crystal, symmetry, system, method, remark, lowest optical phonon at the zone centre (negative if imaginary) [cm⁻¹]
K2TeCl4I2, I4/mmm, -, PET-OMat-S (machine-learned potential), -, -50.81
In4Al3N2As5, R3m, -, PET-MAD-S 1.6 (machine-learned potential), -, -57.39
C29H23OP, Cc, under 2 GPa pressure, rVV10, -, 38.17
HfZr2Pt4Ge2Si2, Immm, -, PET-OMat-S (machine-learned potential), -, 36.44
SrCd2As2, P-3m1, -0.8% uniaxial strain along [0001], r2SCAN meta-GGA, -, 62.10
BaBi, P-6m2, -, PET-MAD-S 1.6 (machine-learned potential), doubtful, 49.63
InBN2, P3m1, -, PET-MAD-S 1.6 (machine-learned potential), -, 183.9
Hf2WS5Te, P3m1, -, rVV10, -, 19.76
Li2NiIn, F-43m, -, vdW-DF-cx, -, 155.3
hcp Cd, P63/mmc, at 3 GPa, optB88-vdW, -, 48.97
MnFe8Co3Pt4, P4mm, -, PET-OMat-S (machine-learned potential), -, 34.08
La3LuSc2O9, P3m1, -, SevenNet-0 (machine-learned potential), -, 40.36